We ran DFT-HSE06 on Cs1 Fe1 I3 [P6_3/mmc] (magnetic ordering: ferromagnetic) and found that its net magnetic moment μ is 0.8 μB per atom.

When Ba3 Fe2 O9 Sr1 [P-3m1] is calculated with WC, the net magnetic moment μ is 0.0 μB per atom.